First-principles data

| Formula | Space group | System | Theory | Remark | Result |
|---|---|---|---|---|---|
| clean GaN(10-10) slab | - | surface N atom (bonded to 3 Ga, and to B of the adsorbate; level with the adsorbate-free surface's top heavy atom) beside reacted B2H6 (rearranged), surface concentration Γ = 1.01 nm⁻² | r2SCAN on r2SCAN+rVV10 geometries | other products may be lower | ground-state q_Bader(N) -1.79 e; final-state Bader charge of N, including the core-hole charge -1.46 e |
| wurtzite AlN | P6_3mc, No. 186 | substitutional Si on the Al site neighboring substitutional Be on the Al site, q = 0 | r²SCAN | - | Bader charge on a single N atom at 1.0 Å from the defect centre -2.36 e; N Bader charge averaged over 4 atoms located 2.4 Å from the center of the defect -2.39 e; Al Bader charge averaged over 3 atoms located 2.6 Å from the center of the defect 2.40 e; N Bader charge averaged over 2 atoms located 3.2 Å from the center of the defect -2.39 e; Bader charge on a single Al atom at 3.4 Å from the defect centre 2.40 e; Al Bader charge averaged over 2 atoms located 4.0 Å from the center of the defect 2.40 e |
| β-Si3N4(0001) with 6.0 NH2 and 6.0 NH per nm² | - | N atom (in C2H10N3Si; bonded to 2 H and N) of the adsorbed product of the step N-SiH(NMe2)2* + N2H4 → N-SiH(NMe2)(NHNH2)* + HNMe2 (earlier: SiH(NMe2)3 binds at N-H and loses NMe2 as HNMe2), coverage 0.67 per nm² | r2SCAN on r2SCAN+rVV10 geometries | the product may have lower forms | ground-state q_Bader(N) -0.82 e; final-state Bader charge of N, including the core-hole charge -0.96 e; adsorbate Bader electron gain in the core-hole state (overstates charge transfer) 0.11 |
| h-BN | P63/mmc | Si on B's site next to a vacancy of B, at the measured lattice, charge -2 | r²SCAN | - | Bader charge on a single N atom at 2.7 Å from the defect centre -2.27 e; Bader charge on a single B atom at 2.7 Å from the defect centre 2.20 e; N Bader charge averaged over 2 atoms located 2.8 Å from the center of the defect -2.22 e; Bader charge on a single N atom at 3.0 Å from the defect centre -2.17 e; Bader charge on a single B atom at 3.1 Å from the defect centre 2.22 e; Bader charge on a single N atom at 3.3 Å from the defect centre -2.22 e |
| fluorinated monoclinic HfO2(001), with 7.6 bridging F per nm² | - | N atom (bonded to N and O) of intact adsorbed N2O, coverage 0.95 per nm² | r2SCAN on r2SCAN+rVV10 geometries | one of several forms of this termination; the surface is metastable, as it has a lower form | ground-state q_Bader(N) -0.09 e |
| clean Mo(110) | - | N atom (bonded to 2 C and Si, and to Mo of the surface) of intact adsorbed SiH3(NMe2), surface concentration Γ = 0.89 nm⁻² | r2SCAN on r2SCAN+rVV10 geometries | at best metastable, as a reacted form is lower | ground-state q_Bader(N) -1.48 e; final-state Bader charge of N, including the core-hole charge -1.31 e; adsorbate Bader electron gain in the core-hole state (overstates charge transfer) 0.61 |
| clean anatase TiO2(101) | - | N atom (bonded to 3 H, and to Ti of the surface) of intact adsorbed NH3, surface concentration Γ = 0.86 nm⁻² | r2SCAN on r2SCAN+rVV10 geometries | - | ground-state q_Bader(N) -1.26 e; final-state Bader charge of N, including the core-hole charge -1.36 e; adsorbate Bader electron gain in the core-hole state (overstates charge transfer) 0.16 |
| bare, unpassivated (-111) surface of the monoclinic polymorph of ZrO2 | - | N atom (bonded to 2 C and Sn; one of 2 alike) of intact adsorbed Sn(NMe2)4, surface concentration Γ = 0.75 nm⁻² | r2SCAN on r2SCAN+rVV10 geometries | - | ground-state q_Bader(N) -1.31 e; final-state Bader charge of N, including the core-hole charge -1.20 e; adsorbate Bader electron gain in the core-hole state (overstates charge transfer) 0.17; range of initial-state N 1s core-level shifts among like atoms (max − min) 0.10 eV |
| clean cubic TaN(100) in a distorted geometry | - | surface N atom (bonded to 3 Ta, and to W of the adsorbate; 0.7 Å above the adsorbate-free surface's top heavy atom) beside intact adsorbed W(NtBu)2(NMe2)2, surface concentration Γ = 0.65 nm⁻² | r2SCAN on r2SCAN+rVV10 geometries | the thin slab distorts; the surface is metastable, as it has a lower form; at best metastable, as a reacted form is lower; a bond of the surface opens | ground-state q_Bader(N) -1.45 e; final-state Bader charge of N, including the core-hole charge -1.27 e |
| H/Ge(100)-(2×1) (1 ML, one H per dimer atom) | - | N atom (in C8H24N4Ta; bonded to 2 C and Ta; N-C 1.45 Å, N-Ta 1.95 Å) of the adsorbed product of the step Ge-H* + Ta(NMe2)5 → Ge-Ta(NMe2)4* + HNMe2, surface concentration Γ = 0.78 nm⁻² | r2SCAN on r2SCAN+rVV10 geometries | the product may have lower forms; less sure, as electrons probably drifted into a level that the hole pulls down | final-state Bader charge of N, including the core-hole charge -1.18 e; adsorbate Bader electron gain in the core-hole state (overstates charge transfer) 0.21 |